{"compound": "Au1 O2 P1 Sr3", "space_group": "Cmme", "method": "r²SCAN", "E_f [eV/atom]": -1.93}
{"compound": "Ir1 Mn1 Ni1 Sn1 V4", "space_group": "P-3m1", "method": "r²SCAN", "remark": "the magnetic order is undecided", "net magnetic moment μ [Bohr magnetons per atom]": 0.00}
{"compound": "V2FeIr", "space_group": "Pccm", "method": "r²SCAN", "E_f [eV/atom]": -0.41}
{"compound": "K16LiV8Mn7H48", "space_group": "R3m", "method": "r²SCAN+rVV10", "E_f [eV/atom]": -0.27}
{"compound": "Mn4Al2B4PoO12", "space_group": "I-42m", "method": "r²SCAN+U with spin-orbit coupling", "canting angle [deg]": 0.00, "canting-induced net magnetic moment per magnetic atom [μB]": 0.221}
{"compound": "Sc-Ag-Ga-Bi compound ScAg3GaBi3", "space_group": "P4mm", "method": "r²SCAN+rVV10", "mean atomic volume [Å^3/atom]": 23.2}
{"compound": "calcium silver selenide (CaAgSe2)", "space_group": "Cm", "method": "r²SCAN", "density [g cm⁻³]": 4.97, "signed distance to the hull of all other phases (positive above) [meV/atom]": 31, "cohesive energy [eV/atom]": 3.69, "total DOS at the Fermi energy [per eV per atom]": 0.16}
{"compound": "barium magnesium oxide (BaMg4O5)", "space_group": "I-4", "method": "r²SCAN", "density [g cm⁻³]": 3.81, "signed distance to the hull of all other phases (positive above) [meV/atom]": 209, "cohesive energy [eV/atom]": 5.04}
{"compound": "Ba4 Fe2 Ge3 O16 Zn3", "space_group": "P21", "method": "HSE06", "calculated energy gap [eV]": 4.40}
{"compound": "lithium rhenium oxide (LiReO4)", "space_group": "P63mc", "method": "r²SCAN", "rigidity modulus [GPa]": 6, "Young modulus [GPa]": 17}
{"compound": "As1 B6", "space_group": "Pmna", "method": "r²SCAN", "mean atomic volume [Å^3/atom]": 9.5}
{"compound": "nickel indium aluminum oxide (Ni2InAlO5)", "space_group": "P21", "method": "r²SCAN+U", "mean atomic volume [Å^3/atom]": 10.6}